First-principles data

When tetragonal Sn2MoNb5 [P-4m2] (-3% biaxial strain in the (001) plane) is calculated with DFT (PBEsol), the average DOS within approximately ±0.2 eV of the Fermi level is 0.856 states/eV per atom, the ΔE vs. the undeformed cell is 39.50 meV/atom and the ⟨σ_∥⟩ (tension positive) is -12.47 GPa.
We ran DFT-LDA on tetragonal FeHfBC [P4/nmm] (+4.5% biaxial strain in the (001) plane) (remark: not the ground state) and found that its average DOS within approximately ±0.2 eV of the Fermi level is 0.464 states/eV per atom, its spin polarization near E_F is -60.44 % and its largest local spin magnetic moment μ_spin is 1.226 Bohr magnetons.
We ran DFT (PBEsol) on rock-salt CdTe [Fm-3m] (+0.8% uniaxial strain along [001]) and found that its average DOS within approximately ±0.2 eV of the Fermi level is 0.461 states/eV per atom, its average electron speed at the Fermi level is 5.970 10⁵ m/s, its ΔE vs. the undeformed cell is 0.366 meV/atom and its uniaxial stress (tension positive) is 0.623 GPa.
When orthorhombic FeCrV6 [Cmmm] (at 5 GPa) is calculated with r²SCAN-L, the average DOS within approximately ±0.2 eV of the Fermi level is 1.149 states/eV per atom.
When cubic TiYH6 [Fm-3m] is calculated with SCAN+rVV10, the average DOS within approximately ±0.2 eV of the Fermi level is 0.604 states/eV per atom, the spin polarization near E_F is 97.43 % and the largest local spin magnetic moment μ_spin is 0.691 Bohr magnetons.
We ran r²SCAN+SOC on tetragonal WZr8 [I4/mmm] and found that its average DOS within approximately ±0.2 eV of the Fermi level is 1.535 states/eV per atom.
We ran DFT (PBEsol) on hexagonal SnTa4C2As [P-6m2] and found that its average DOS within approximately ±0.2 eV of the Fermi level is 0.403 states/eV per atom.
We ran HSE06 hybrid DFT on monoclinic NiRu3W2 [Cm] (-1.2% biaxial strain in the (100) plane) and found that its average DOS within approximately ±0.2 eV of the Fermi level is 0.714 states/eV per atom, its ΔE vs. the undeformed cell is 3.667 meV/atom and its ⟨σ_∥⟩ (tension positive) is -3.609 GPa.
When hexagonal PdLaLi [P-62m] is calculated with DFT (PBEsol), the average DOS within approximately ±0.2 eV of the Fermi level is 0.572 states/eV per atom.
When trigonal Al5Pt4Ni [P3m1] (on the lattice of NiAg4Al5) is calculated with mBEEF, the average DOS within approximately ±0.2 eV of the Fermi level is 0.431 states/eV per atom.
When trigonal Ta6C [P-31m] is calculated with DFT (PBEsol), the average DOS within approximately ±0.2 eV of the Fermi level is 0.831 states/eV per atom.
When monoclinic Au3Cu3Pd2 [P2/m] is calculated with r2SCAN meta-GGA, the average DOS within approximately ±0.2 eV of the Fermi level is 0.406 states/eV per atom.
When beta-brass (CuZn) [Pm-3m] (+1.5% biaxial strain in the (111) plane, other dimensions held) is calculated with DFT (PBEsol), the average DOS within approximately ±0.2 eV of the Fermi level is 0.248 states/eV per atom, the average electron speed at the Fermi level is 12.88 10⁵ m/s, the ΔE vs. the undeformed cell is 4.876 meV/atom and the ⟨σ_∥⟩ (tension positive) is 4.443 GPa.
When La2Ni2SnSiAs2 [P4mm] (-1% biaxial strain in the (001) plane) is calculated with r2SCAN meta-GGA, the average DOS within approximately ±0.2 eV of the Fermi level is 0.555 states/eV per atom, the ΔE vs. the undeformed cell is 2.248 meV/atom and the ⟨σ_∥⟩ (tension positive) is -1.696 GPa.
We ran v2-sregTM on tetragonal TlPd2La2 [P4/mbm] (at 4.5 GPa) (remark: doubtful) and found that its average DOS within approximately ±0.2 eV of the Fermi level is 0.541 states/eV per atom.
We ran r2SCAN meta-GGA on tetragonal Cu4NiPt5 [P4/mmm] and found that its average DOS within approximately ±0.2 eV of the Fermi level is 0.759 states/eV per atom, its spin polarization near E_F is -24.82 % and its largest local spin magnetic moment μ_spin is 1.051 Bohr magnetons.
We ran r2SCAN meta-GGA on rhombohedral MoMn2N [R3m] (+2% biaxial strain in the (11-20) plane) and found that its average DOS within approximately ±0.2 eV of the Fermi level is 0.778 states/eV per atom, its average electron speed at the Fermi level is 2.672 10⁵ m/s, its spin polarization near E_F is -8.31 % and its largest local spin magnetic moment μ_spin is 2.854 Bohr magnetons.
When Ni2AuIn [P4/mmm] is calculated with AM05, the average DOS within approximately ±0.2 eV of the Fermi level is 0.314 states/eV per atom and the average electron speed at the Fermi level is 4.030 10⁵ m/s.
When ZrTa2S2Se4 [P3m1] is calculated with TM, the average DOS within approximately ±0.2 eV of the Fermi level is 0.648 states/eV per atom.
We ran WC on trigonal AlY3Mg2 [P-3m1] and found that its average DOS within approximately ±0.2 eV of the Fermi level is 0.961 states/eV per atom.
We ran DFT (PBEsol) on trigonal PdSnTe3Se [P3m1] (+1.5% biaxial strain in the (0001) plane) and found that its average DOS within approximately ±0.2 eV of the Fermi level is 0.457 states/eV per atom, its ΔE vs. the undeformed cell is 2.858 meV/atom and its ⟨σ_∥⟩ (tension positive) is 1.170 GPa.
We ran PBEsol+SOC on rhombohedral FeLa2Te [R-3m] and found that its average DOS within approximately ±0.2 eV of the Fermi level is 1.566 states/eV per atom, its largest local spin magnetic moment μ_spin is 2.074 Bohr magnetons and its maximum absolute m_orb over all atomic sites is 0.116 Bohr magnetons.
When tetragonal CoMn2Ge [P4/mmm] (-1.5% biaxial strain in the (001) plane) is calculated with HSE06 hybrid DFT (remark: doubtful: it relaxed to a cell whose proportions differ from the given one's by over 8%), the average DOS within approximately ±0.2 eV of the Fermi level is 0.291 states/eV per atom, the spin polarization near E_F is -12.52 %, the largest local spin magnetic moment μ_spin is 4.193 Bohr magnetons, the ΔE vs. the undeformed cell is 1.934 meV/atom and the ⟨σ_∥⟩ (tension positive) is -1.674 GPa.
We ran DFT (PBEsol) on hexagonal MgHf4C2As [P-6m2] (-0.8% uniaxial strain along [0001]) and found that its average DOS within approximately ±0.2 eV of the Fermi level is 0.621 states/eV per atom, its ΔE vs. the undeformed cell is 0.657 meV/atom and its uniaxial stress (tension positive) is -1.437 GPa.
When FeRhPd2 [P4/mmm] (on the lattice of FeRhNi2) is calculated with WC, the average DOS within approximately ±0.2 eV of the Fermi level is 0.978 states/eV per atom, the average electron speed at the Fermi level is 3.348 10⁵ m/s, the spin polarization near E_F is -8.63 % and the largest local spin magnetic moment μ_spin is 2.939 Bohr magnetons.
When YZrPt6 [P4/mmm] is calculated with DFT (PBEsol), the average DOS within approximately ±0.2 eV of the Fermi level is 0.459 states/eV per atom, the polycrystalline shear modulus in the Voigt-Reuss-Hill approximation is 99.38 GPa, the isotropic Young's modulus in the Voigt–Reuss–Hill (VRH) scheme is 259.2 GPa, the elastic stiffness constant C11 is 320.1 GPa, the elastic stiffness constant C12 is 168.7 GPa and the elastic stiffness constant C13 is 172.5 GPa.
When Ru6CoNi3 [P4mm] (-3.6% biaxial strain in the (001) plane) is calculated with r2SCAN meta-GGA, the average DOS within approximately ±0.2 eV of the Fermi level is 1.129 states/eV per atom and the spin polarization near E_F is -6.48 %.
We ran r2SCAN meta-GGA on tetragonal Ni3Ta2 [P4/nmm] (-1% biaxial strain in the (001) plane) and found that its average DOS within approximately ±0.2 eV of the Fermi level is 0.435 states/eV per atom, its ΔE vs. the undeformed cell is 3.309 meV/atom and its ⟨σ_∥⟩ (tension positive) is -3.806 GPa.
When tetragonal C [I4/mmm] is calculated with DFT-LDA, the average DOS within approximately ±0.2 eV of the Fermi level is 0.368 states/eV per atom and the average electron speed at the Fermi level is 8.256 10⁵ m/s.
We ran HSEsol on cubic TaZrK2O6 [Fm-3m] (+0.75% biaxial strain in the (001) plane) and found that its average DOS within approximately ±0.2 eV of the Fermi level is 0.433 states/eV per atom, its ΔE vs. the undeformed cell is 2.056 meV/atom and its ⟨σ_∥⟩ (tension positive) is 3.189 GPa.
We ran HSE06 hybrid DFT on tetragonal MnTbSb2 [P4/nmm] (+2.4% biaxial strain in the (001) plane, other dimensions held) and found that its average DOS within approximately ±0.2 eV of the Fermi level is 0.368 states/eV per atom, its spin polarization near E_F is 27.66 % and its largest local spin magnetic moment μ_spin is 6.167 Bohr magnetons.
When Bi2Te3-type In2Te3 is calculated with HSE06+D3(BJ), the average DOS within approximately ±0.2 eV of the Fermi level is 0.175 states/eV per atom.